Simulation summary

compound  symmetry  case  theory  migration barrier for interstitial Cu along the easiest path, by a learned potential [eV]
3C-silicon carbide  F4̄3m  ion: Cu, by: interstitial, directions: 1  a learned potential (on structures that it relaxed and DFT didn't)  1.68
tetragonal MgAs₂O₆  P4₂/mnm  ion: Cu, by: interstitial, directions: 1  a learned potential (on structures that it relaxed and DFT didn't)  0.84
monoclinic FeLaGe₂O₇  C2  ion: Cu, by: interstitial, directions: 1  a learned potential (on structures that it relaxed and DFT didn't)  0.66
rhombohedral Rh₂O₃ (rhodium(III) oxide)  R3̄c  ion: Cu, by: interstitial, directions: 1  a learned potential (on structures that it relaxed and DFT didn't)  1.98
orthorhombic MgGe₂O₅  Cmcm  ion: Cu, by: interstitial, directions: 1  a learned potential (on structures that it relaxed and DFT didn't)  1.80